r2SCAN+D3(BJ) gives ScSbSe₃ (P2₁/m, monoclinic) a lattice constant a of 6.997 Å, a lattice constant b of 3.885 Å, a lattice constant c of 9.638 Å, a density of 5.117 g/cm³, a mean distance to the nearest neighbour of 2.674 Å and a β of the conventional cell of 90.02 °.